Mo2CoB2 [Immm]
functional: LAK
remark: not checked against measurements
ρ₀λ product along a (constant mean free path approximation): 10.1 ×10⁻¹⁶ Ω m²
resistivity–mean free path product for transport along b, constant-λ approximation: 8.28 ×10⁻¹⁶ Ω m²
c-axis ρ₀λ figure of merit in the constant-mean-free-path approximation: 13.8 ×10⁻¹⁶ Ω m²
ρλ averaged over directions at constant λ: 10.3 ×10⁻¹⁶ Ω m²

AsCNb2 MAX phase, after r2SCAN structural relaxation
functional: DFT-PBEsol
ρ₀λ product along a (constant mean free path approximation): 13.7 ×10⁻¹⁶ Ω m²
c-axis ρ₀λ figure of merit in the constant-mean-free-path approximation: 10.7 ×10⁻¹⁶ Ω m²
ratio λ/⟨σ⟩ of mean free path to direction-averaged conductivity (constant λ): 12.5 ×10⁻¹⁶ Ω m²

CuHf2Si4 [Cmcm, orthorhombic], r2SCAN-optimized geometry with lattice parameters c < a < b
functional: DFT-r2SCAN
ρ₀λ product along a (constant mean free path approximation): 16.2 ×10⁻¹⁶ Ω m²
resistivity–mean free path product for transport along b, constant-λ approximation: 51.5 ×10⁻¹⁶ Ω m²
c-axis ρ₀λ figure of merit in the constant-mean-free-path approximation: 20.2 ×10⁻¹⁶ Ω m²
ratio λ/⟨σ⟩ of mean free path to direction-averaged conductivity (constant λ): 22.9 ×10⁻¹⁶ Ω m²

LaMgAg [P-62m], r2SCAN structure
functional: DFT-HSE06
ρ₀λ product along a (constant mean free path approximation): 22.1 ×10⁻¹⁶ Ω m²
c-axis ρ₀λ figure of merit in the constant-mean-free-path approximation: 10.5 ×10⁻¹⁶ Ω m²
ratio λ/⟨σ⟩ of mean free path to direction-averaged conductivity (constant λ): 16.1 ×10⁻¹⁶ Ω m²

NiP3Si2 [Imm2, orthorhombic], r2SCAN cell and atomic positions, with b > c > a
functional: DFT-r2SCAN
ρ₀λ product along a (constant mean free path approximation): 18.2 ×10⁻¹⁶ Ω m²
resistivity–mean free path product for transport along b, constant-λ approximation: 66.3 ×10⁻¹⁶ Ω m²
c-axis ρ₀λ figure of merit in the constant-mean-free-path approximation: 64.3 ×10⁻¹⁶ Ω m²
ratio λ/⟨σ⟩ of mean free path to direction-averaged conductivity (constant λ): 35.0 ×10⁻¹⁶ Ω m²

IrSb [P6_3/mmc, hexagonal], after r2SCAN structural relaxation
functional: r2SCAN + spin-orbit coupling
remark: the lattice has imaginary phonons at 295 K in one or more functionals
ρ₀λ product along a (constant mean free path approximation): 10.2 ×10⁻¹⁶ Ω m²
c-axis ρ₀λ figure of merit in the constant-mean-free-path approximation: 10.0 ×10⁻¹⁶ Ω m²
ratio λ/⟨σ⟩ of mean free path to direction-averaged conductivity (constant λ): 10.2 ×10⁻¹⁶ Ω m²

Hf2CuGe4 [Cmcm], r2SCAN structure, axes c < a < b
functional: DFT-PBEsol
ρ₀λ product along a (constant mean free path approximation): 17.1 ×10⁻¹⁶ Ω m²
resistivity–mean free path product for transport along b, constant-λ approximation: 46.4 ×10⁻¹⁶ Ω m²
c-axis ρ₀λ figure of merit in the constant-mean-free-path approximation: 19.2 ×10⁻¹⁶ Ω m²
ratio λ/⟨σ⟩ of mean free path to direction-averaged conductivity (constant λ): 22.7 ×10⁻¹⁶ Ω m²

GeOsSc [P-62m, hexagonal], after r2SCAN structural relaxation
functional: DFT-PBEsol
ρ₀λ product along a (constant mean free path approximation): 258 ×10⁻¹⁶ Ω m²
c-axis ρ₀λ figure of merit in the constant-mean-free-path approximation: 9.95 ×10⁻¹⁶ Ω m²
ratio λ/⟨σ⟩ of mean free path to direction-averaged conductivity (constant λ): 27.7 ×10⁻¹⁶ Ω m²

VRh3 [Pm-3m], r2SCAN structure
functional: LAK
ρ₀ × λ, isotropic constant electron mean free path: 9.41 ×10⁻¹⁶ Ω m²

Au3LiSn4 [P6_3mc, hexagonal], after r2SCAN structural relaxation
functional: DFT-HSE06
ρ₀λ product along a (constant mean free path approximation): 16.2 ×10⁻¹⁶ Ω m²
c-axis ρ₀λ figure of merit in the constant-mean-free-path approximation: 36.7 ×10⁻¹⁶ Ω m²
ratio λ/⟨σ⟩ of mean free path to direction-averaged conductivity (constant λ): 19.9 ×10⁻¹⁶ Ω m²

BaP2Pd2 [P4/mmm, tetragonal], after r2SCAN structural relaxation
functional: DFT-HSE06
ρ₀λ product along a (constant mean free path approximation): 18.3 ×10⁻¹⁶ Ω m²
c-axis ρ₀λ figure of merit in the constant-mean-free-path approximation: 38.5 ×10⁻¹⁶ Ω m²
ratio λ/⟨σ⟩ of mean free path to direction-averaged conductivity (constant λ): 22.2 ×10⁻¹⁶ Ω m²

BNbNi [Cmcm, orthorhombic], r2SCAN-optimized geometry with lattice parameters c < a < b
functional: LAK
ρ₀λ product along a (constant mean free path approximation): 12.0 ×10⁻¹⁶ Ω m²
resistivity–mean free path product for transport along b, constant-λ approximation: 33.4 ×10⁻¹⁶ Ω m²
c-axis ρ₀λ figure of merit in the constant-mean-free-path approximation: 14.5 ×10⁻¹⁶ Ω m²
ratio λ/⟨σ⟩ of mean free path to direction-averaged conductivity (constant λ): 16.5 ×10⁻¹⁶ Ω m²